Computed values

Within HSE06 hybrid DFT, a Ge-for-Si substitution (next to 9 Si, 4 Ti and 1 W) in orthorhombic Ti3WSi8 (C222) (1/16 substitution) is found to have a density of states within about 0.4 eV of the Fermi level of 0.268 states/eV per atom.

Within optPBE-vdW, orthorhombic MnFe11Pt2Pd2 (Amm2) is found to have a density of states within about 0.4 eV of the Fermi level of 1.226 states/eV per atom, a spin polarisation near the Fermi level of -28.01 % and a largest spin moment on one atom of 3.194 μB.

monoclinic ZrTi2NiSi4 (Pm) was studied in r2SCAN meta-GGA (remark: doubtful: the average over energy may be far from the value at the Fermi level itself, and can even change the other way), where its density of states within about 0.4 eV of the Fermi level equals 0.545 states/eV per atom.

Within r2SCAN+rVV10+SOC, an As-for-S substitution in cubic MnNi3S4 (P-43m) (1/16 substitution) is found to have a density of states within about 0.4 eV of the Fermi level of 0.585 states/eV per atom.